[vdW-DF3-opt1] Pb4SSeTe2 [Cm, monoclinic] (remark: doubtful): hole effective mass (harmonic mean over directions) = 0.120 mₑ
[GGA-PBEsol] BaThSb2 [R-3m, rhombohedral]: Voigt–Reuss–Hill shear modulus = 26.66 GPa, E_Hill = 67.65 GPa, elastic stiffness constant C11 = 82.95 GPa, elastic stiffness constant C12 = 24.22 GPa, elastic stiffness constant C13 = 37.66 GPa, elastic stiffness constant C33 = 74.27 GPa
[BEEF-vdW] SnCd3SSe3 [Fmm2]: atomic volume = 24.6 A^3/atom
[r²SCAN] RhAgTe4 [P2/m], (100) surface, 20.5 Å film: electron work function = 5.16 eV
[GGA-PBEsol] Ru3PtGeSi3, (110)-oriented slab, ca. 11 Å thick: unit cell dimension a = 4.229 Å, b-axis lattice constant = 11.70 Å, average distance from each atom to its closest neighbor = 2.458 Å, geometric thickness (center to center of the outermost atoms) = 9.134 Å
[r²SCAN] CrGaB2O6 [R-3, rhombohedral], neutral vacancy on the Ga sublattice (V_Ga), 40-site supercell: mean radial displacement of the defect's first coordination shell (positive outward) = 0.191 Å, maximum change in position of a host atom = 0.222 Å
[N12] BaCuSb (11-20) surface [P63/mmc, hexagonal], 6.8 Å thick: ionization potential (IP) = 3.13 eV
[GGA-PBEsol] TiNi4Al5 [P4/mmm, tetragonal] (remark: without LO-TO splitting): top zone-centre optical mode = 364 cm-1
[HSE] SrPtCuAl5 (010) surface [Imm2, orthorhombic], 14.6 Å thick (remark: doubtful: it includes the strain energy of another functional's geometry): E_surf = 1.29 J/m²
[HSE] KInP [C2/m, monoclinic], Na replacing K (Na_K), 1 of 12 replaced: calculated maximum gap around the Fermi energy = 1.106 eV, calculated energy gap between occupied and unoccupied states = 1.106 eV
[r²SCAN] Hf4NiGe [I422], (100) surface, 6.5 Å film: density of states within about 0.2 eV of the Fermi energy = 0.916 states/eV per atom
[HSE] La2Ir4InGa3 [P-4m2, tetragonal], Tl replacing In (Tl_In), 1 of 4 replaced: substitution energy = 0.98 eV
[r²SCAN] La3GeS2 (001) surface [Immm, orthorhombic], 12.5 Å thick: E_surf = 0.86 J/m²
[MS1] ScZrPd4Ga2 [P-6m2, hexagonal]: density of states within about 0.4 eV of the Fermi energy = 0.534 states/eV per atom
[DFT-LDA] LaNi6Si4 [P-6m2, hexagonal], Ga replacing Si (Ga_Si) (9-fold site), 1 of 12 replaced (remark: doubtful: it includes the strain energy of another functional's geometry): substitution energy = 0.84 eV
[r²SCAN] Hf2AlGa5 [Cmmm, orthorhombic]: R at 589 nm = 53.04 %, index of refraction n for 589 nm light = 5.147, extinction coefficient at 589 nm = 2.461, index of refraction n for 193 nm light = 1.117, extinction coefficient at 193 nm = 2.718